amorphous phase of InGaZnO₄ (3 K/ps quench), O atom (bonded to 1 In, 2 Ga and 1 Zn; 2.79 Å from the defect) at an O vacancy holding two H (charge +2; as one H on metal and a hydroxyl; the missing O was bonded to 3 Ga; nearest metals Ga at 1.6 Å, Ga at 2.1 Å, Ga at 2.7 Å, Ga at 2.9 Å and In at 3.4 Å) by HSE06 on r2SCAN geometries (remark: such values missed their lab check; a learned potential made the glass; includes a lasting rearrangement of the glass; the sign means little, as η is near 1) → ¹⁷O quadrupolar coupling constant C_Q 3.06 MHz